At the r2SCAN + transition-state theory level, H at an interstitial site in amorphous Ga-Zn oxide (Ga:Zn = 1:5 at. ratio) (150-atom supercell, sample 7) (remark: a learned potential made the glass; the activation energy is too high, to judge by measurements) shows an activation energy for defect diffusion (charge +1, 100–400 °C) of 1.29 eV and a log10 of the Arrhenius prefactor of the diffusivity in cm²/s for charge +1 between 100 and 400 °C of -0.8.

At the DFT-r2SCAN level, Bi on Zr's site in ZrO2 (space group Pca21) shows a minimum Bi–O interatomic distance in charge state +1 of 2.07 Å and a displacement of Bi from the lattice site in charge state +1 of 0.05 Å.

At the transition-state theory on ωB97M-V//r2SCAN+rVV10 level, tetrakis(tert-butoxo)hafnium adsorbed on a full inhibitor layer of trimethoxy(propyl)silane (bound by Si(nPr)(OMe)3 + H* → SiC5H13O2* + CH4O; 2.8 per nm²) on amorphous SiO₂ surface bearing 4.1 OH groups per nm² (10 Pa gas pressure, 1.45 nm² cell) (remark: not checked against measurements; one patch of a glass that a learned potential made; the slab has a lower form; with estimated vibrations) shows a log10(equilibrium coverage) of the molecularly adsorbed species at 250 °C, as a fraction of sites and with reactions neglected of -8.1.

According to HSE06 on r2SCAN geometries, an O atom (bonded to 2 In and 2 Ga; 2.91 Å from the defect) at an O vacancy holding one H (charge -1; as H on metal; the missing O was bonded to 2 In and 2 Ga; nearest metals Ga at 1.9 Å, Ga at 2.4 Å, In at 2.5 Å, In at 2.6 Å and In at 2.7 Å) in amorphous In-Ga-O with In:Ga = 1:2 (remark: such values missed their lab check; a learned potential made the glass; metals trap two of the electrons, and in HSE06 such forms are almost never as stable as charge +1) has a ¹⁷O quadrupolar coupling constant C_Q of -3.09 MHz.

According to DFT-r2SCAN, an O atom (bonded to 4 In; 2.95 Å from the defect) at interstitial H (charge +1; as a hydroxyl; nearest metals In at 2.6 Å, In at 2.7 Å, In at 2.9 Å, In at 3.0 Å and In at 3.2 Å) in amorphous In-Zn-O with In:Zn = 5:1 (remark: such values missed their lab check; a learned potential made the glass) has a ¹⁷O quadrupolar coupling constant C_Q of 2.97 MHz and a ηQ of 0.32.

According to PBEsol ΔSCF on r2SCAN geometries, the Al-C pair (Al_{Si}–C_{Si}) in Si-I (charge -1, atom: Si with 3 Si at 2.34 to 2.37 Å and 1 Al at 2.47 Å, 2.5 Å from the defect) (remark: such values missed their lab check; one k-point can split like atoms by about 0.3 eV; the frozen core may make Si's shifts 10 to 20% too large) has an EB(Si 2p) − EB(Si 2p, perfect crystal) of -0.72 eV.

At the optB88-vdW//rev-vdW-DF2 level, the reaction cyclo[CCCH(O)CHCH]* → CCHCHCH(C)O* on Ir(211) (remark: not checked against measurements) shows a ΔEr (each adsorbed species calculated separately) of -0.58 eV.

According to scalar-relativistic PBE0, the Zn + Zn system (two neutral atoms in free space) (lowest-lying state found, measured from the free-atom dissociation limit) (remark: not checked against measurements) has an interaction energy at a separation of 2 Å of 1.675 eV, an interaction energy at a separation of 2.2 Å of 0.763 eV, an interaction energy at a separation of 2.4 Å of 0.323 eV, an interaction energy at a separation of 2.6 Å of 0.111 eV and an interaction energy at a separation of 2.8 Å of 0.013 eV.

According to DFT-r2SCAN, an O atom (bonded to 1 In and 3 Zn; 3.84 Å from the defect) at an O vacancy (charge +2; the missing O was bonded to 1 In, 1 Ga and 2 Zn; nearest metals Zn at 2.0 Å, Zn at 2.3 Å, In at 2.6 Å, Ga at 2.6 Å and In at 3.3 Å) in a-InGaZnO (In:Ga:Zn = 3:1:2) (remark: not checked against measurements; a learned potential made the glass; without the cell's charged background, about 0.2 eV higher per unit of positive charge; with the core hole its sign may differ) has an initial-state chemical shift of the O 1s binding energy from its mean in the defect-free film of 0.38 eV and an O 1s binding energy shift in the initial-state approximation, relative to the same atom without the defect of 0.06 eV.

According to DD-PBE0, substitutional N at the O site in a-InGaZnO with In:Ga:Zn = 1:2:1 (O site originally coordinated by Ga (1.85 Å), Zn (1.94 Å) and In (2.27 Å), EF at the CBM, referenced to ½N₂ and ½O₂) (remark: a learned potential made the glass; not checked against measurements, and a related check on crystals missed; one site in one model) has a defect formation energy, q = +1 of 6.45 eV and a defect formation energy, q = -1 of 3.39 eV.

At the DFT-r2SCAN level, regular In-O bond near the a-Al₂O₃/a-InGaZnO₄ interface (3.3 Å into the amorphous InGaZnO4 from interface 2, total charge 0, reaction: In-O + H2 → In-H + H-O) (remark: one path at one site in one model; may include a change elsewhere in the stack; the products have a lower arrangement; only H's modes are counted, with one too many at the saddle; not checked against measurements) shows a zero-point vibrational energy (ZPVE) correction to the forward barrier height, with H of 0.033 eV, a zero-point energy of the transition state minus that of the reactant state, with deuterium of 0.023 eV, a zero-point correction to the reverse barrier with hydrogen of -0.030 eV, a zero-point correction to the reverse barrier with deuterium of -0.021 eV, a ΔZPE of reaction for H of 0.062 eV and a zero-point energy correction to the reaction energy, with deuterium of 0.044 eV.

At the HSE06 ΔSCF on r2SCAN+rVV10 geometries level, an F atom (bonded to W; F-W 1.86 Å) of intact adsorbed WF6 on OH-terminated m-HfO₂(1̄11) (terminal OH: 2.3 nm⁻², bridging OH: 2.3 nm⁻²) (θ = 0.76 nm⁻²) (remark: not checked against measurements) shows a chemical shift ΔEb of the fluorine 1s binding energy relative to fluorine bonded to tungsten in WF₆ vapour of -3.44 eV.